DFT results

r2SCAN run on bixbyite In2O3 in Ia-3, Be on In's site, on the In site with 6 O neighbours at a mean 2.19 Å, net spin 2 μB at charge +1 and 1 μB at charge 0 (remark: the same atoms are lower as another defect; from an extrapolated curve; such barriers missed their lab check, and real ones can be far lower) finished: Marcus capture barrier (electron capture at charge +1) = 0.27 eV
rev-vdW-DF2 run on atomic N adlayer on Si-terminated CoSi2(111), surface cell area 1.12 nm² (remark: the surface itself rearranges; may be far too high, as forms that rebuild the surface were set aside) finished: work function (13.5 per nm²) = 4.92 eV, mean Bader charge per adsorbate (13.5 per nm²) = -2.03 e
scalar-relativistic r²SCAN run on free pair of neutral sulfur and gold atoms, lowest-energy electronic solution found finished: energy of the next electron configuration found above the lowest (0.6 Å apart) = 0.98 eV, energy of the next electron configuration found above the lowest (0.9 Å apart) = 0.78 eV, energy of the next electron configuration found above the lowest (1 Å apart) = 0.75 eV
HSE06 run on gallium(III) nitride, Zn dopant on a Ga site, most stable geometry for each charge state (remark: not checked against measurements) finished: change in formation energy at a hydrostatic volume change of -1.5% (charge -1, Fermi level at the valence band top) = 38 meV, change in formation energy at a hydrostatic volume change of +1.5% (charge -1, Fermi level at the valence band top) = -39 meV, change in formation energy at -2% biaxial strain in the (001) plane (charge -1, Fermi level at the valence band top) = 3 meV, change in formation energy at +2% biaxial strain in the (001) plane (charge -1, Fermi level at the valence band top) = -168 meV, change in formation energy at -1% strain under uniaxial stress along [100] in the most favourable orientation (charge -1, Fermi level at the valence band top) = -36 meV, change in formation energy at +1% strain under uniaxial stress along [100] in the most favourable orientation (charge -1, Fermi level at the valence band top) = -41 meV
HSE06 on r²SCAN geometries run on amorphous In-Ga-Zn oxide (In:Ga:Zn = 1:3:2), Zn atom (bonded to 4 O; 3.70 Å from the defect) at an O vacancy holding one H (charge +1; as H on metal; the missing O was bonded to 1 In, 1 Ga and 1 Zn; nearest metals Zn at 1.7 Å, Ga at 2.0 Å, In at 2.6 Å, Ga at 3.1 Å and Ga at 3.2 Å) (remark: such values missed their lab check; a learned potential made the glass) finished: quadrupole coupling C_Q of ⁶⁷Zn = 18.2 MHz
B3LYP-D4/C-PCM run on the second transition state in the aqueous cleavage of the Si-N bond of SiF3-NHSiH3 (a cluster model of silicon nitride) by F⁻ with NH4⁺, 3 further explicit waters, etchant at 1 mol/L, its parts already together, associative path; at this point: Si-O forms finished: Si-N distance (bond to the leaving group) = 1.747 Å, magnitude of the imaginary frequency = 88 cm-1, Si-O distance (forming bond) = 2.518 Å, angle between the forming bond and the bond to the leaving group = 82 degrees
HSE06 on r²SCAN geometries run on InGaZnO4 (amorphous), Zn atom (bonded to 4 O; 2.67 Å from the defect) at interstitial H (charge -1; as a hydroxyl; nearest metals Zn at 2.6 Å, Zn at 2.7 Å, In at 2.7 Å, In at 2.9 Å and Zn at 3.4 Å) (remark: such values missed their lab check; a learned potential made the glass; it may ionize in a larger cell; metals trap two of the electrons, and in HSE06 such forms are almost never as stable as charge +1) finished: quadrupole coupling C_Q of ⁶⁷Zn = -18.8 MHz
PBE0-D3(BJ) run on gas-phase reaction SeBr → Se + Br finished: Se-Br distance to the leaving ligand in the reactant = 2.261 Å, total Wiberg-Mayer bond order to the leaving ligand = 1.22, relaxed force constant of the bond that breaks = 261 N/m, Bader charge on the leaving ligand in the reactant = -0.16 e, electronic dissociation energy to unrelaxed fragments = 250 kJ/mol
r2SCAN run on wurtzite GaN with Ge on 6.25% of the cation sites and compensating vacancies on 2.08% of the cation sites, stress-free, one quasi-random Ga44Ge3N48 cell, lowest unconstrained path found for polarization reversal in 48 formula units (remark: not checked against measurements) finished: switching barrier = 95.8 meV per formula unit
scalar-relativistic r²SCAN run on free pair of neutral zinc and hafnium atoms, lowest unrestricted SCF solution located finished: net number of unpaired spins (0.4 Å apart) = 2, net number of unpaired spins (0.45 Å apart) = 2, net number of unpaired spins (0.5 Å apart) = 2, net number of unpaired spins (0.6 Å apart) = 4, net number of unpaired spins (0.7 Å apart) = 4, net number of unpaired spins (0.8 Å apart) = 4
transition-state theory on HSE06-D3(BJ)//r²SCAN+rVV10 with a CCSD(T) cluster correction run on β-Si3N4(0001) terminated with 6.0 NH2 and 6.0 NH groups per nm², reaction N-SiH2(NEt2)* + NH2 → N-SiH(NEt2)* + NH3 (hydrogen abstraction by a radical; following N-H* + SiH2(NEt2)2 → N-SiH2(NEt2)* + HNEt2; the grafted Si is bonded to one NH of the surface), 1.50 nm² supercell (remark: not checked against measurements) finished: log10 of the rate constant of crossing the barrier in s⁻¹ (from the adsorbed state, 300 °C) = 10.0
optB86b-vdW run on a 4-layer stack of MoS2 in AbA BcB CaC BcB stacking, sites lettered from the bottom, anions in capitals (remark: not checked against measurements) finished: lattice constant (fixed at the lone layer's) = 3.161 Å, interlayer binding energy (per interface) = 25.22 meV/Å², electrostatic potential step (vacuum above minus below) = -59.4 mV, out-of-plane 2D polarization (positive upward) = -0.526 pC/m